DFT results

1. ScAlNb2O8 (Cm): MACE-MPA-0 (machine-learned potential) Voigt–Reuss–Hill shear modulus 58.84 GPa, Young's modulus (Voigt–Reuss–Hill average) 156.2 GPa, VRH Poisson's ratio 0.328, polycrystalline longitudinal sound velocity 7.564 km s⁻¹, v_t (polycrystal) 3.828 km s⁻¹, Debye temperature from elastic constants 539.3 K
2. InGaAl2N4 (I-4), +2.4% strain along the [100] axis, no transverse cell relaxation: LDA (remark: without LO-TO splitting) highest optical phonon frequency at Γ 696 1/cm
3. BaCaCu2O4 (Amm2), at 4 GPa: PBE average volume per atom 15 Å^3/atom
4. Sb4Se5S, sheet: PBE0@PBE conduction band minimum below the vacuum level 4.2 eV
5. SnGe2SiO8 (Cmm2): vdW-DF-cx m_h* (harmonic average over directions) 1.431 m0
6. BiTiO3 (Pm-3m): PBE near-Fermi-level density of states (DOS, window half-width ≈ 0.2 eV) 0.480 states/eV per atom
7. LiWO2 (R-3m): PBEsol mass per unit volume 10.35 g/cc, avg. NN distance r_NN 2.071 Å, a 2.757 Å, c-axis length 16.29 Å, mean bond length between the W site and its 6 nearest neighbours 2.136 Å
8. InAl4Sb5 (R3m): PBEsol ΔH_f -0.1 eV atom⁻¹
9. ordered Zr0.5Ti0.5O2 (Pmn2_1): PBE ΔH_f -3.2 eV atom⁻¹; vs measured: ZrTiO4 (Pbcn): formation enthalpy -2024.1 kJ/mol (298 K)
10. Fe4Co3Ni (P4/mmm), uniaxially strained by +1% along [110]: EAM (force field) average volume per atom 11 Å^3/atom
11. MgZnO2 (P3m1), +3% biaxial strain in the (0001) plane, other dimensions held: PBEsol avg. NN distance r_NN 2.004 Å, shortest Zn–neighbor distance in the first coordination shell 1.998 Å, first-shell Zn bond distance (max.) 2.024 Å
12. RbCr3F10 (Pmma): r2SCAN calculated E_CBM − E_VBM over the mesh k-points only (may exceed the true E_g, taken as 0 if below 0.1 eV) 1.57 eV